First-principles data

* otherwise H-terminated Si(001)-2×1, band of the Ge-H stretch of GeH bonded to Ge and two Si (one mode per cell) at the reacting site after the step SiH4(g) → SiH3* + H* (at the two atoms of one dimer (bare Ge and bare Ge)), 2.4 nm² surface cell: DFT-PBEsol (remark: not checked against measurements; the product may have lower forms) IIR per cell (E ⊥ surface) 18 km/mol